| formula | symmetry | theory | formation energy [eV atom⁻¹] |
|---|---|---|---|
| Nb2MoB6 | R-3m | PET-OMAD-S (machine-learned potential) | -0.63 |
| C54 RuAl$_2$ | - | GGA-PBE | -0.69 |